Crystal & Symmetry & Case & Theory & Remark & Result \\
\hline
tetragonal Ti$_2$Ag$_3$ & I4/mmm, no. 139 & - & PBEsol & - & atomic volume 16.6 A^3/atom \\
Mg2ZnS2Se & Cmc21 & - & MACE-MPA-0 (machine-learned potential) & without LO-TO splitting & maximum zone-center phonon frequency (no LO-TO splitting) 313 1/cm \\
AlHf2NbO8 & I-4m2 & -0.8% biaxial strain in the (001) plane & AM05 & - & energy relative to the unstrained structure 2.079 meV atom⁻¹; average in-plane normal stress (+ tensile, − compressive) -3.011 GPa \\
monoclinic LiZnFeO$_3$ & C2, no. 5 & - & r²SCAN & - & Zn-site bond length averaged over the 6 nearest neighbours 2.110 angstrom \\